Calculated properties

aqueous equilibrium N2H6²⁺ ⇌ N2H5⁺ + H⁺, ligand, in any protonation state: hydrazine / PBE0-D3(BJ)/SMD//B3LYP-D4 with no outer waters and a literature proton hydration energy (remark: the same calculation in ωB97M-V/SMD missed its lab check; the method's mean absolute error on like measurements is 3.8 log units) / pKa at 25 °C -11.2